Calculated properties

Bi4Se5S (C2/m) | HSEsol | mean atomic volume: 30 Å³/atom
GaAlSe$_{3}$ (#141) | r2SCAN+rVV10 | crystallographic density D$_{x}$: 4.44 g/cm3 | E$_{compound}$ − E$_{competing}$ phases: 26 meV per atom | crystal binding energy relative to isolated atoms: 3.79 eV per atom
Tl$_{3}$In$_{5}$(OH)$_{16}$F$_{8}$ (#2) | HSE06+D3 | calculated energy gap including spin-orbit interaction: 3.26 eV | crystallographic density D$_{x}$: 5.25 g/cm3 | E$_{compound}$ − E$_{competing}$ phases: 11 meV per atom
LiGaTe2 (P41212) | r2SCAN+rVV10 | net spin moment: 0.0 Bohr magnetons per atom
Na$_{4}$CuCl$_{5}$ (#12) | derived from HSE06, and from the study of self-trapping (r2SCAN, with the carrier's self-interaction removed), with any spin-orbit correction | calculated conduction band minimum relative to the small hole polaron level, with any spin-orbit correction to E$_{g}$: 2.81 eV
Ca$_{2}$Pd$_{4}$Zn$_{3}$ (#64) | r²SCAN | shear modulus G: 32 GPa | Young's modulus: 88 GPa
CsRb$_{2}$VSe$_{3}$S (#62), (001) face, slab: large | the study of adsorption in HSE06 (starting from r2SCAN+rVV10's structures) | H adsorption energy (HSE06): -0.11 eV
Hf2C (Fd-3m) | r²SCAN | shear modulus G: 78 GPa | Young's modulus: 201 GPa
ZrNbFe3Rh (P-6m2) | r²SCAN | net spin moment: 0.0 Bohr magnetons per atom
Tm2Rh3Ge (R-3m), (10-11) surface | r²SCAN | surface energy: 1.7 J/m²
RbAc6P5Te2 (P63/mmc) | HSE | E$_{form}$: -1.7 eV per atom
monoclinic lanthanum orthotantalate | HSEsol | net spin moment: 0.0 Bohr magnetons per atom